Simulation summary

Task: estimate the HISS result for a Si dangling bond (backed by two Si and one Ge, a model of the Pb1 centre) near the interface of SiO2 on fully strained Si0.75Ge0.25(001) (a∥ = a_Si) (1.0 Å into the Si0.75Ge0.25 from interface 1, total charge 0, reaction: Si• + NH3 → Si-NH2 + H) (remark: one path at one site in one model; the bonds that change differ from those named; the released atom ends up bonded, not free; not checked against measurements).
Answer: energy of the initial state relative to the neutral dangling bond alone and NH3 in the gas 0.11 eV and energy of the transition state relative to the neutral dangling bond alone and NH3 in the gas 2.00 eV